Simulation summary

We ran r2SCAN+rVV10 on dicobalt hexacarbonyl tert-butylacetylene adsorbed on bare β-Si3N4(0001) (coverage 0.67 per nm², reacted: split into Co2C12H9O6 (on N and Si) and H (on N), 1 C-H bond opened) (remark: not checked against measurements; the surface is metastable, as it has a lower form; other products may be lower) and found that its reactive adsorption energy from the gas (negative if exothermic) is -7.51 eV.